According to r²SCAN (our DFT code, on a learned potential's structure, coarse mesh), the Ru (10-15) GB co-doped with C (interstitial positions 1 and 3) and O (small-volume substitutional position) has a segregation energy per defect of -1.39 eV. According to HSE06+SOC, substitutional P on Si site 1, coordinated by 2 Ti and 2 Si, on the film side of the interface between Si and amorphous Ti0.50Si0.50 (wide sample 9) has a segregation energy from the bulk of -1.02 eV and a shift of the electron barrier of -0.046 eV. At the the mean of r²SCAN and BEEF-vdW level, O-covered Ir(111) under a strain of -1.4% shows a O adsorption energy at 1/4 ML of -1.51 eV, a upright O vibration at 1/4 ML of 505 cm⁻¹ and an energy of swapping the top two layers under oxygen of 0.00 eV/atom. According to r²SCAN (CP2K, on a learned potential's structure, mesh ang: 28, transmission mesh ang: 130), the Cu Σ5(210) grain boundary with O at interstitial site 1 has a specific resistance of 1.249 fΩ m². According to the mean of r²SCAN and BEEF-vdW, oxygen on a monolayer of Tc on Re(0001) at +8% strain has a O adsorption energy from 1/2 to 1 ML of -3.06 eV and an energy of swapping the top two layers under oxygen of 0.27 eV/atom. According to the mean of r²SCAN and BEEF-vdW, oxygen on Re(0001) at +1.5% strain has a O adsorption energy at 1/4 ML of -3.66 eV, a O adsorption energy from 1/4 to 1/2 ML of -3.52 eV, a O adsorption energy from 1/2 to 1 ML of -3.06 eV, a change in work function at 1/4 ML of 0.10 eV, a upright O vibration at 1/4 ML of 525 cm⁻¹ and an energy of swapping the top two layers under oxygen of 0.00 eV/atom. At the PET-MAD (a learned potential) level, a Σ5(210) GB in Cu with interstitial S at site 1 and substitutional S at the expanded site shows a segregation energy per defect of -1.00 eV and an excess volume of 2.79 Å. According to r²SCAN, Se for Si in the film (site 1, with 3 Hf and 3 Si as neighbours) at a contact of amorphous Hf0.50Si0.50 on Si, sample 4 has a volume added by the dopant of 2.16 Å³, an energy left once the dopant is taken out of 0.00075 eV and a volume change left once the dopant is taken out, in size of 0.15 Å³. At the r²SCAN level, the B-for-Si substitution at plane 5, site 4 (4-fold coordinated by Si) in a-Ti0.33Si0.67-on-Si contact sample 4 shows a volume added by the dopant of -9.28 Å³, an energy left once the dopant is taken out of 0.0021 eV and a volume change left once the dopant is taken out, in size of 0.070 Å³. At the r²SCAN level, a Σ5(310) Mo grain boundary with S at interstitial sites 1 and 2 shows a segregation energy per defect of -2.45 eV, an excess volume of 1.89 Å and a specific resistance of 2.292 fΩ m². At the BEEF-vdW (Quantum ESPRESSO, free layers: 2, k points: 12, layers: 4) level, oxygen chemisorbed on a one-atom-thick molybdenum overlayer on silver on the (111) face of gold shows a O adsorption energy at 1/4 ML of -4.73 eV. At the BEEF-vdW (Quantum ESPRESSO, free layers: 2, k points: 12, layers: 4) level, oxygen on Ta(110) at -2% strain shows a O adsorption energy at 1/4 ML of -4.79 eV and a change in work function at 1/4 ML of -0.21 eV. At the r²SCAN (CP2K, on a learned potential's structure, mesh ang: 28, transmission mesh ang: 130) level, a (21-30) grain boundary in Ru with O for its tight atom shows a specific resistance of 0.796 fΩ m². According to LDA (SIESTA, on a learned potential's structure, single-ζ), a Σ5(210) grain boundary in Cu with its tight atom taken out, in a 2-fold cell has a specific resistance of 0.178 fΩ m². According to RPA (VASP), O* on the Ni(111)-supported Co monolayer with +1% applied strain has a O adsorption energy at 1/4 ML of -2.51 eV. According to HSE06+SOC, Se for Si in the film (site 1, with 4 Ti and 1 Si as neighbours) at a contact of amorphous Ti0.50Si0.50 on Si, sample 1 has a segregation energy from the bulk of -2.29 eV and a shift of the electron barrier of -0.003 eV. According to BEEF-vdW (VASP), O-covered Ni(111) under a strain of +1.5% has a O adsorption energy at 1/4 ML of -2.23 eV and a change in work function at 1/4 ML of 0.80 eV. According to HSE, arsenic transfer across the O–Si(IV)–O unit at the Si(111)/SiO2 boundary (model A, site 8, 131° and 117° Si–O–Si linkages) has a formation energy relative to the atom in crystalline Si of 3.77 eV, an energy change in the hop of -0.550 eV and a migration barrier of 0.14 eV. At the HSE06+SOC level, P substituting for Ge in an amorphous Ti0.50(Si,Ge)0.50 contact film on Si0.5Ge0.5 (sample 10, site 11, 6 Ti and 2 Si neighbors) shows a segregation energy from the bulk of -1.59 eV and a shift of the electron barrier of -0.01 eV. According to CCSD(T) at the basis limit, the elimination of CF2 from (H3C)3Si-CF3 has a barrier of 1.706 eV and a reaction energy of 0.726 eV. According to r²SCAN (CP2K, on a learned potential's structure, mesh: 2), S migration along Si¹⁺–O–Si⁴⁺ at the Si(110)/SiO2 interface (model A, crossing 28, Si–O–Si angle 150°) has a migration barrier of 1.79 eV. At the the mean of r²SCAN and BEEF-vdW level, atomic oxygen on the Re monolayer supported on Ru(0001) shows a O adsorption energy at 1/4 ML of -3.36 eV, a O adsorption energy from 1/4 to 1/2 ML of -3.24 eV, a O adsorption energy from 1/2 to 1 ML of -2.93 eV, a change in work function at 1/4 ML of -0.01 eV and an energy of swapping the top two layers under oxygen of 0.084 eV/atom. At the the mean of r²SCAN and BEEF-vdW level, oxygen on a monolayer of Pt on Pd(111) at +5% strain shows a O adsorption energy at 1/4 ML of -1.61 eV, a change in work function at 1/4 ML of 0.10 eV and an energy of swapping the top two layers under oxygen of -0.064 eV/atom. At the a tunnelling model on HSE06+SOC level, the Ga-for-Si substitution at plane 2, site 1 (4-fold coordinated by Si) in a-Ti0.33Si0.67-on-Si contact sample 2 shows a log10 of the contact resistivity in Ω cm² of -8.94. At the the mean of r²SCAN and BEEF-vdW level, O2 on Nb(110), with oxygen at 3/4 ML shows a O2 dissociation barrier of 0.00 eV, a O2 dissociative adsorption energy of -7.29 eV and a work function before O2 arrives of 5.51 eV. According to PET-MAD (a learned potential), O* on the Pt(111)-supported Ir monolayer with +3% applied strain has a O adsorption energy at 1/4 ML of -3.65 eV, a O adsorption energy from 1/4 to 1/2 ML of -2.70 eV, a O adsorption energy from 1/2 to 1 ML of -2.03 eV and a upright O vibration at 1/4 ML of 381 cm⁻¹. At the PET-MAD (a learned potential) level, oxygen on a monolayer of Zn on Os(0001) shows a O adsorption energy at 1/4 ML of -3.19 eV, a O adsorption energy from 1/4 to 1/2 ML of -2.92 eV, a O adsorption energy from 1/2 to 1 ML of -0.64 eV and a upright O vibration at 1/4 ML of 385 cm⁻¹. According to r²SCAN, the In-for-Si substitution at plane 4, site 4 (4-fold coordinated by Si) in a-Ti0.50Si0.50-on-Si contact sample 9 has a volume added by the dopant of 6.88 Å³, an energy left once the dopant is taken out of 0.0015 eV and a volume change left once the dopant is taken out, in size of 0.28 Å³. At the CCSD(T) (PySCF, basis: cc-pV(T+d)Z) level, the insertion reaction of GeH2 with the H3Ge–GeH3 σ bond shows an insertion barrier of 23.28 kJ/mol. At the r²SCAN (our DFT code, on VASP's structure) level, Si0.5Ge0.5 contacted by amorphous Ti0.33(Si,Ge)0.67 (sample 4) with Se in place of Ge at site 3 of plane 4 (neighboring atoms: 1 Ge, 3 Si) shows a segregation energy from the bulk of -0.18 eV and a shift of the electron barrier of -0.386 eV. According to r²SCAN (VASP), oxygen on the (111) face of rhodium after a 270-langmuir dose of O2 at 665 K has an adsorption energy of the last O atoms of -1.06 eV and a mean O adsorption energy of -1.78 eV. At the r²SCAN level, a (11-22) grain boundary in Ru with C in hole 1 and C in hole 2 shows an excess volume of 0.554 Å and a specific resistance of 0.657 fΩ m².